Calculated properties

Bi2Ni2TiSr in R3m (biaxially strained by -0.8% in the (0001) plane) was studied in MACE-MPA-0 (machine-learned potential), where its cell volume per atom equals 23 Å³ per atom. Pd3Pt3Sb2 in I-4m2 was studied in MACE-MPA-0 (machine-learned potential), where its cell volume per atom equals 17 Å³ per atom. Within MS2, AlGaSb2 in P3m1 is found to have a cell volume per atom of 29 Å³ per atom. Within rev-vdW-DF2, CdI2-type HfSe2 is found to have a cell volume per atom of 25 Å³ per atom. Within SevenNet-0 (machine-learned potential), InScO3 in R32 (biaxially strained by +1% in the (0001) plane) is found to have a cell volume per atom of 13 Å³ per atom. MgZnSc4Se8 in F-43m (-1% biaxial strain in the (001) plane) was studied in DFT-PBEsol, where its cell volume per atom equals 24 Å³ per atom. MgCd2ZnSe4 in I-4 was studied in PET-OMAD-S+D3(BJ) (machine-learned potential), where its cell volume per atom equals 25 Å³ per atom. Within r2SCAN+D3(BJ), ZnSiN2 in P3m1 is found to have a cell volume per atom of 10 Å³ per atom.